Calculated properties

Task: estimate the DFT-PBEsol result for PdIrO4 (Cmmm, orthorhombic) (+0.75% biaxial strain in the (001) plane).
Answer: density of states within about 0.2 eV of the Fermi level 0.687 states/eV per atom, spin polarisation near the Fermi level 6.20 %, largest spin moment on one atom 0.241 μB, energy relative to the unstrained cell 1.273 meV/atom and mean in-plane stress, positive in tension 2.369 GPa

Q: What does DFT-r2SCAN give for AuCsS (Cmcm, orthorhombic) (remark: without LO-TO splitting)?
A: The highest zone-center phonon frequency is 326 cm-1.

Q: What does DFT-r2SCAN give for RhBaGe3 (I4mm, tetragonal)?
A: The volume is 21 Å³/atom.

Q: What does r2SCAN+SOC give for IrO2 (P4_2/mnm, tetragonal)?
A: The density of states within about 0.4 eV of the Fermi level is 0.441 states/eV per atom.

Q: What does r2SCAN+D3(BJ) give for 3R-WS2 (+4.5% biaxial strain in the (0001) plane)?
A: The energy relative to the unstrained cell is 64.56 meV/atom and the mean in-plane stress, positive in tension is 12.10 GPa.

Task: estimate the RPA@r2SCAN result for AgTiZr (I4mm, tetragonal).
Answer: formation energy -0.1 eV/atom

Task: estimate the DFT-HSE06 result for SrCa2Al2As4 (C2/m).
Answer: volume 27 Å³/atom

Task: estimate the DFT-r2SCAN result for SnHfGe2O8 (Cmmm, orthorhombic).
Answer: hole mass (harmonic mean over directions) 1.530 m_e, shear modulus (Hill average) 121.5 GPa, Young's modulus (Hill average) 311.1 GPa, Poisson's ratio (Hill average) 0.280 and longitudinal speed of sound in a polycrystal 7.384 km/s

Q: What does DFT-HSE06 give for Cu5Ag (P4/mmm, tetragonal) (-1.5% uniaxial strain along [110])?
A: The volume is 13 Å³/atom.

Q: What does DFT-PBEsol give for Be2Cd2SeTe3 (Fmm2)?
A: The lowest optical phonon at the zone centre (negative if imaginary) is 60.60 cm⁻¹, the mean lattice thermal conductivity at 300 K is 6.999 W/(m K), the mean lattice thermal conductivity at 300 K with a single isotope of each element is 7.235 W/(m K), the mean electronic relative permittivity is 8.101 and the long-wavelength refractive index (mean over directions) is 2.846.

Task: estimate the DFT-HSE06 result for GaCuNiSr (R3m, rhombohedral).
Answer: density of states within about 0.2 eV of the Fermi level 0.461 states/eV per atom and mean Fermi velocity 6.858 10⁵ m/s

Q: What does DFT-PBEsol give for BaHN (I4mm, tetragonal)?
A: The hole mass (harmonic mean over directions) is 0.718 m_e, the shear modulus (Hill average) is 19.05 GPa, the Young's modulus (Hill average) is 50.86 GPa, the elastic constant C11 is 95.92 GPa and the elastic constant C12 is 27.19 GPa.

Q: What does PET-OMat-S (machine-learned potential) give for Ni2Co3Fe (P2/m, monoclinic)?
A: The shear modulus (Hill average) is 83.54 GPa, the Young's modulus (Hill average) is 216.3 GPa, the Poisson's ratio (Hill average) is 0.294, the longitudinal speed of sound in a polycrystal is 5.701 km/s, the transverse speed of sound in a polycrystal is 3.077 km/s and the elastic Debye temperature is 460.1 K.

Task: estimate the DSH result for BiCrO3 (R3c).
Answer: calculated band gap 3.9 eV
As measured, BiCrO3 (C2/c) has a band gap of 2.7 eV (approximate value).

Q: What does DFT-HSE06 give for PbRhIrTi (I-4m2, tetragonal)?
A: The volume is 16 Å³/atom.

Q: What does HISS give for ordered Ba0.5Sr0.5Cu2 (Immm, orthorhombic)?
A: The volume is 25 Å³/atom.